compound	space group	system	theory	E_surf of the energetically preferred (001) termination in the Ge-rich limit [J/m2]	work function Φ of the lowest-energy (001) surface termination at the Ge-rich limit [eV]
Ta4GeC3	P63/mmc	face: (0 0 1), rich: Ge	r²SCAN	1.20	5.55